First-principles data

Calculations on a (010)-oriented Al3P2As surface in Imm2, #44 (d_slab = 17.8 Å) with DFT (PBE) yield a theoretical lowest direct bandgap of 1.587 eV.
With B3LYP+D3(BJ), we obtain for a neutral O interstitial in NaSb in P21/c (32-atom cell) a theoretical largest Eg near the Fermi energy of 1.490 eV and a theoretical energy of the lowest unoccupied state relative to the highest occupied state of 1.490 eV. Experiment gives undoped NaSb (P21/c) a band gap of 0.82 eV.
With PBE0, we obtain for a (100)-oriented SnTiSr2O6 surface in I4/m, #87 (d_slab = 11.3 Å) an E_vac − E_VBM of 7.64 eV.
With DFT (PBE), we obtain for a (11-20)-oriented AlInCu2O4 surface in P-3m1, #164 (d_slab = 4.7 Å) an E_vac − E_VBM of 4.60 eV.
With DFT (PBEsol), we obtain for a (001)-oriented PdSeS surface in P2_1/c, #14 (d_slab = 5.6 Å) a ⟨dNN⟩ of 2.236 angstrom, a slab thickness between the outermost nuclei of 4.732 angstrom and a minimum distance between any two atoms of 2.028 angstrom.
Calculations on AlGaIn2O6 in Cm, #8 with DFT (PBE) (remark: doubtful: it includes the strain energy of another functional's geometry) yield a formation energy of -1.97 eV per atom.
With DFT (PBE), we obtain for a (0001)-oriented alpha-quartz silicon dioxide surface in P3_121, #152 (d_slab = 9.2 Å) an E_vac − E_CBM of 4.83 eV. As measured, SiO2 (amorphous) has an electron affinity of 0.9 eV (298 K).
With DFT (r2SCAN), we obtain for TlSe-type thallium indium ditelluride a stiffness matrix element C44 of 13.05 GPa, a νH of 0.261, a longitudinal wave speed cL in a polycrystal of 2.404 km s⁻¹, a speed of sound (shear waves, polycrystal) of 1.367 km s⁻¹ and a Debye temperature (elastic) of 139.5 K. In experiments on it, the Debye temperature is 148 K (TlSe type).
Calculations on a (11-20)-oriented copper chromium disulfide surface in R3m, #160 (d_slab = 3.5 Å) with DFT (PBEsol) yield a surface formation energy of 0.56 J/m^2.
Calculations on a (11-20)-oriented AlCu2Ni surface in R-3m, #166 (d_slab = 3.9 Å) with DFT (r2SCAN) yield a work function of 4.54 eV.
With PET-OMAD-S (machine-learned potential), we obtain for Si4GeC3 in P-43m, #215 a speed of sound (shear waves, polycrystal) of 5.376 km s⁻¹ and a Debye temperature (elastic) of 760.9 K.
With PBE+D3(BJ), we obtain for a (100)-oriented Cd3SeTe2 surface in I-4m2, #119 (d_slab = 4.5 Å) an E_vac − E_VBM of 5.35 eV.